According to PBE, an isolated sheet of TaPBr has a lowest ω_opt(Γ) (< 0 if imaginary) of 108.2 1/cm. At the PBE level, HfSnO4 (space group P-421m, no. 113) shows a lowest ω_opt(Γ) (< 0 if imaginary) of 99.13 1/cm, a ⟨ε∞⟩ of 4.594, a long-wavelength index of refraction (isotropic average) of 2.143 and a birefringence Δn (ne − no) of 0.127. According to SevenNet-0+D3(BJ) (machine-learned potential), P2Se3 (space group P21/c, no. 14) has a lowest ω_opt(Γ) (< 0 if imaginary) of 15.34 1/cm. According to PET-OMat-S (machine-learned potential), Be2CGe (space group P63/mmc, no. 194) (remark: doubtful: it relaxed to a cell whose proportions differ from the given one's by over 8%) has a lowest ω_opt(Γ) (< 0 if imaginary) of -211.6 1/cm. At the PBEsol level, ordered In0.5Ga0.5As (space group P3m1, no. 156) ((11-20) plane strained biaxially by +0.75%) shows a lowest ω_opt(Γ) (< 0 if imaginary) of 44.67 1/cm. At the MACE-MPA-0 (machine-learned potential) level, Ta5V5N12 (space group P321, no. 150) shows a lowest ω_opt(Γ) (< 0 if imaginary) of 65.91 1/cm. According to MACE-MPA-0 (machine-learned potential), Sr2PdO3 (space group Immm, no. 71) ((100) plane strained biaxially by +0.75%) has a lowest ω_opt(Γ) (< 0 if imaginary) of -67.74 1/cm. According to MACE-MPA-0 (machine-learned potential), ordered Ga0.5In0.5AlO3 (space group P-3m1, no. 164) has a lowest ω_opt(Γ) (< 0 if imaginary) of 93.75 1/cm.